Computed values

compound  space group  theory  result
CuGa₂Gd₃Mg₃  P6̄2m  r²SCAN  average volume per atom 22.5 Å³ per atom
CaSb₂Sr₂  P3̄m1  r2SCAN+rVV10  average volume per atom 36.3 Å³ per atom
Ag₂BaMg₂  I4/mmm  r²SCAN  lightness in the CIE L*a*b* color space 88; redness (a*) 1; b* coordinate in CIELAB colour space 0.00; CIELAB chroma C* 1
C₈H₉CuF₈N₄Sb  P4/nmm  HSE06  computed smallest direct gap 3.78 eV; computed fundamental gap including spin–orbit effects 3.67 eV
AlMg₃Sc₄  P4/mmm  r²SCAN  shear modulus 32.6 GPa; modulus of elasticity in tension 82.1 GPa; Poisson ratio (ν) 0.26; crystallographic density Dx 2.62 g/cm^3; bulk modulus 57.0 GPa; A^U 5.5
GePd₂SiSr  I4mm  r²SCAN  ΔEf -0.75 eV per atom
Ni₂Si₂Sr  Cmcm  r²SCAN  stiffness coefficient c11 197 GPa; stiffness coefficient c12 70.6 GPa; stiffness coefficient c13 9.5 GPa; stiffness coefficient c22 158 GPa; stiffness coefficient c23 42.3 GPa; stiffness coefficient c33 89.9 GPa
RbSSiTe₂Tl  C2/m  r2SCAN+rVV10  average volume per atom 33.9 Å³ per atom